Within r2SCAN, cobalt incorporated on the iron sublattice in Fe1 Hf2 In1 (P4/mmm, tetragonal) (x_Co = 12.5%) is found to have an average DOS within approximately ±0.4 eV of the Fermi level of 0.722 states/eV per atom, a spin polarization near EF of 9.60 %, a net magnetic moment of the simulation cell (spin only) of 5.304 μB and a maximum local spin moment of 1.344 μB.

A neutral vacant germanium site in Ca1 Co1 Ge2 Ni1 (I-4m2, tetragonal) (calculated in a cell of 25 atoms) was studied in r2SCAN, where its average DOS within approximately ±0.4 eV of the Fermi level equals 0.511 states/eV per atom, its spin polarization near EF equals -3.02 %, its net magnetic moment of the simulation cell (spin only) equals 6.793 μB and its maximum local spin moment equals 1.753 μB.